Computed values

Y3Rh8Pd (R3m) was studied in DFT (r2SCAN), where its Y 4d electron count per atom (filled states) equals 1.9, its Y 4d-band center vs. E_F (occupied states) equals -2.48 eV, its Rh 4d electron count per atom (filled states) equals 8.3, its Rh 4d-band center vs. E_F (occupied states) equals -2.46 eV, its Pd 4d electron count per atom (filled states) equals 9.3 and its Pd 4d-band center vs. E_F (occupied states) equals -2.20 eV.

BaHo2CoO5 (Pnma) was studied in r²SCAN+U, where its O 2p electron count per atom (filled states) equals 5.1 and its occupied O 2p band center relative to the valence band maximum equals -2.47 eV.

Sc3CrB7 (Cmcm) was studied in DFT (r2SCAN), where its Sc 3d electron count per atom (filled states) equals 1.8, its Sc 3d-band center vs. E_F (occupied states) equals -2.57 eV, its Cr 3d electron count per atom (filled states) equals 5.0, its Cr 3d-band center vs. E_F (occupied states) equals -2.31 eV, its B 2p electron count per atom (filled states) equals 2.6 and its B 2p-band center vs. E_F (occupied states) equals -3.92 eV.

Ni2FeTi3(PO4)6 (R3) was studied in r²SCAN+U, where its Ni 3d electron count per atom (filled states) equals 8.2, its occupied Ni 3d band center relative to the valence band maximum equals -5.48 eV, its Fe 3d electron count per atom (filled states) equals 6.1, its occupied Fe 3d band center relative to the valence band maximum equals -3.53 eV, its Ti 3d electron count per atom (filled states) equals 1.9 and its occupied Ti 3d band center relative to the valence band maximum equals -6.68 eV.

Na2CePuS4 (P2/m) was studied in DFT (r2SCAN), where its S 3p electron count per atom (filled states) equals 4.8 and its occupied S 3p band center relative to the valence band maximum equals -3.23 eV.

LiMgPtGe (F-43m) was studied in DFT (r2SCAN), where its Pt 5d electron count per atom (filled states) equals 9.2, its Pt 5d-band center vs. E_F (occupied states) equals -3.69 eV, its Ge 4s electron count per atom (filled states) equals 1.6, its Ge 4s-band center vs. E_F (occupied states) equals -9.10 eV, its Ge 4p electron count per atom (filled states) equals 3.6 and its Ge 4p-band center vs. E_F (occupied states) equals -3.51 eV.

Zr2NbTe4 (C2/m) was studied in r²SCAN+rVV10, where its Zr 4d electron count per atom (filled states) equals 3.1, its Zr 4d-band center vs. E_F (occupied states) equals -2.54 eV, its Nb 4d electron count per atom (filled states) equals 4.4, its Nb 4d-band center vs. E_F (occupied states) equals -2.23 eV, its Te 5s electron count per atom (filled states) equals 1.7 and its Te 5s-band center vs. E_F (occupied states) equals -11.91 eV.

Within DFT (r2SCAN), Hf2GeSb (P6_3/mmc) is found to have a Sb 5s electron count per atom (filled states) of 1.5, a Sb 5s-band center vs. E_F (occupied states) of -9.84 eV, a Sb 5p electron count per atom (filled states) of 3.6 and a Sb 5p-band center vs. E_F (occupied states) of -3.10 eV.

Within r²SCAN+rVV10, C22H12N2O2S (P-1) is found to have a C 2p electron count per atom (filled states) of 2.8, an occupied C 2p band center relative to the valence band maximum of -4.96 eV, a H 1s electron count per atom (filled states) of 0.7, an occupied H 1s band center relative to the valence band maximum of -5.79 eV, an O 2p electron count per atom (filled states) of 4.8 and an occupied O 2p band center relative to the valence band maximum of -4.00 eV.

NbVGa2 (P4/mmm) was studied in DFT (r2SCAN), where its Nb 4d electron count per atom (filled states) equals 4.5, its Nb 4d-band center vs. E_F (occupied states) equals -2.66 eV, its V 3d electron count per atom (filled states) equals 3.9, its V 3d-band center vs. E_F (occupied states) equals -1.89 eV, its Ga 4s electron count per atom (filled states) equals 1.0 and its Ga 4s-band center vs. E_F (occupied states) equals -7.63 eV.

Within DFT (r2SCAN), PrAu3Al7 (R-3c) is found to have a Pr 5d electron count per atom (filled states) of 2.5, a Pr 5d-band center vs. E_F (occupied states) of -2.53 eV, an Au 5d electron count per atom (filled states) of 9.5, an Au 5d-band center vs. E_F (occupied states) of -6.02 eV, an Al 3p electron count per atom (filled states) of 2.2 and an Al 3p-band center vs. E_F (occupied states) of -3.71 eV.

sabinaite (Na4Zr2TiO4(CO3)4) was studied in DFT (r2SCAN), where its Zr 4d electron count per atom (filled states) equals 1.7, its occupied Zr 4d band center relative to the valence band maximum equals -3.16 eV, its Ti 3d electron count per atom (filled states) equals 1.9, its occupied Ti 3d band center relative to the valence band maximum equals -2.83 eV, its C 2p electron count per atom (filled states) equals 1.4 and its occupied C 2p band center relative to the valence band maximum equals -5.84 eV.

SmRuGe (P4/nmm) was studied in DFT (r2SCAN), where its Ge 4p electron count per atom (filled states) equals 2.9 and its Ge 4p-band center vs. E_F (occupied states) equals -3.07 eV.

Within DFT (r2SCAN), AgIrAsO6 (P-31c) is found to have an Ag 4d electron count per atom (filled states) of 9.6, an Ag 4d-band center vs. E_F (occupied states) of -2.19 eV, an Ir 5d electron count per atom (filled states) of 6.2, an Ir 5d-band center vs. E_F (occupied states) of -4.65 eV, an As 4s electron count per atom (filled states) of 0.7 and an As 4s-band center vs. E_F (occupied states) of -10.04 eV.

Within r²SCAN+U, BaNiTeO6 (P312) is found to have a Te 5p electron count per atom (filled states) of 1.2, an occupied Te 5p band center relative to the valence band maximum of -4.83 eV, an O 2p electron count per atom (filled states) of 5.0 and an occupied O 2p band center relative to the valence band maximum of -2.16 eV.

Li2AgUSe4 (P2/m) was studied in DFT (r2SCAN), where its Ag 4d electron count per atom (filled states) equals 9.8, its Ag 4d-band center vs. E_F (occupied states) equals -3.69 eV, its U 6d electron count per atom (filled states) equals 2.5, its U 5f electron count per atom (filled states) equals 2.9, its U 5f-band center vs. E_F (occupied states) equals -0.96 eV and its Se 4p electron count per atom (filled states) equals 4.7.

Hf3Co8Ga (R3m) was studied in DFT (r2SCAN), where its Ga 4p electron count per atom (filled states) equals 2.6 and its Ga 4p-band center vs. E_F (occupied states) equals -3.84 eV.

Ac2MgHfS6 (P2_1/c) was studied in DFT (r2SCAN), where its Ac 6d electron count per atom (filled states) equals 1.7, its Ac 5f electron count per atom (filled states) equals 0.5, its occupied Ac 5f band center relative to the valence band maximum equals -3.05 eV, its Hf 5d electron count per atom (filled states) equals 2.6, its S 3p electron count per atom (filled states) equals 4.8 and its occupied S 3p band center relative to the valence band maximum equals -1.94 eV.

Within DFT (r2SCAN), SrMnAl11 (C2/m) is found to have a Mn 3d electron count per atom (filled states) of 5.9, a Mn 3d-band center vs. E_F (occupied states) of -2.52 eV, an Al 3p electron count per atom (filled states) of 2.2 and an Al 3p-band center vs. E_F (occupied states) of -4.05 eV.

Within DFT (r2SCAN), La6UO12 (R-3) is found to have a U 5f electron count per atom (filled states) of 2.4, an occupied U 5f band center relative to the valence band maximum of -1.73 eV, an O 2p electron count per atom (filled states) of 4.7 and an occupied O 2p band center relative to the valence band maximum of -1.43 eV.

Within DFT (r2SCAN), Cu2InVSe4 (Ama2) is found to have a Cu 3d electron count per atom (filled states) of 9.7, an occupied Cu 3d band center relative to the valence band maximum of -2.42 eV, an In 5s electron count per atom (filled states) of 1.9, an occupied In 5s band center relative to the valence band maximum of -3.27 eV, an In 5p electron count per atom (filled states) of 0.9 and a V 3d electron count per atom (filled states) of 3.9.

UPuO5 (C2/c) was studied in r²SCAN+U, where its Pu 5f electron count per atom (filled states) equals 4.8, its occupied Pu 5f band center relative to the valence band maximum equals -1.38 eV, its O 2p electron count per atom (filled states) equals 4.5 and its occupied O 2p band center relative to the valence band maximum equals -2.94 eV.

Mn2NiSi (I-4m2) was studied in DFT (r2SCAN), where its Mn 3d electron count per atom (filled states) equals 5.7, its Mn 3d-band center vs. E_F (occupied states) equals -3.25 eV, its Ni 3d electron count per atom (filled states) equals 8.9, its Ni 3d-band center vs. E_F (occupied states) equals -2.41 eV, its Si 3p electron count per atom (filled states) equals 3.4 and its Si 3p-band center vs. E_F (occupied states) equals -4.54 eV.

Within DFT (r2SCAN), Fe4CoB2P (I4/mcm) is found to have a Fe 3d electron count per atom (filled states) of 6.8, a Fe 3d-band center vs. E_F (occupied states) of -2.87 eV, a Co 3d electron count per atom (filled states) of 7.8, a Co 3d-band center vs. E_F (occupied states) of -2.69 eV, a B 2p electron count per atom (filled states) of 2.8 and a B 2p-band center vs. E_F (occupied states) of -5.13 eV.

Within DFT (r2SCAN), FeAgGa (P4/nmm) is found to have a Fe 3d electron count per atom (filled states) of 6.8, a Fe 3d-band center vs. E_F (occupied states) of -2.51 eV, an Ag 4d electron count per atom (filled states) of 9.8, an Ag 4d-band center vs. E_F (occupied states) of -5.22 eV, a Ga 4s electron count per atom (filled states) of 1.2 and a Ga 4s-band center vs. E_F (occupied states) of -7.33 eV.

La3Mg3AuTl2 (P-62m) was studied in DFT (r2SCAN), where its La 5d electron count per atom (filled states) equals 2.3, its La 5d-band center vs. E_F (occupied states) equals -1.44 eV, its La 4f electron count per atom (filled states) equals 0.1, its La 4f-band center vs. E_F (occupied states) equals -1.08 eV, its Au 5d electron count per atom (filled states) equals 9.6 and its Au 5d-band center vs. E_F (occupied states) equals -4.70 eV.

Within r²SCAN+U+rVV10, Ge2VF8 (P-1) is found to have a Ge 4s electron count per atom (filled states) of 1.7, an occupied Ge 4s band center relative to the valence band maximum of -3.66 eV, a Ge 4p electron count per atom (filled states) of 0.9, an occupied Ge 4p band center relative to the valence band maximum of -3.40 eV, a V 3d electron count per atom (filled states) of 2.7 and an occupied V 3d band center relative to the valence band maximum of -4.01 eV.

C9H7BN10 (P-1) was studied in r²SCAN+rVV10, where its N 2p electron count per atom (filled states) equals 3.2 and its occupied N 2p band center relative to the valence band maximum equals -4.66 eV.

Within r²SCAN+U, RaMn(SO4)2 (C2/m) is found to have a Mn 3d electron count per atom (filled states) of 5.1, an occupied Mn 3d band center relative to the valence band maximum of -1.76 eV, a S 3p electron count per atom (filled states) of 1.2, an occupied S 3p band center relative to the valence band maximum of -7.11 eV, an O 2p electron count per atom (filled states) of 5.0 and an occupied O 2p band center relative to the valence band maximum of -3.89 eV.

Y3SnCN (P-3m1) was studied in DFT (r2SCAN), where its C 2p electron count per atom (filled states) equals 3.3, its C 2p-band center vs. E_F (occupied states) equals -0.98 eV, its N 2p electron count per atom (filled states) equals 4.1 and its N 2p-band center vs. E_F (occupied states) equals -3.46 eV.

ordered YMg0.5Zn1.5 (P-3m1) was studied in DFT (r2SCAN), where its Y 4d electron count per atom (filled states) equals 2.9, its Y 4d-band center vs. E_F (occupied states) equals -1.85 eV, its Zn 3d electron count per atom (filled states) equals 9.9 and its Zn 3d-band center vs. E_F (occupied states) equals -7.34 eV.

MnHf4S8 (R-3m) was studied in DFT (r2SCAN), where its Mn 3d electron count per atom (filled states) equals 5.4, its Mn 3d-band center vs. E_F (occupied states) equals -3.82 eV, its Hf 5d electron count per atom (filled states) equals 2.8, its S 3p electron count per atom (filled states) equals 4.6 and its S 3p-band center vs. E_F (occupied states) equals -4.38 eV.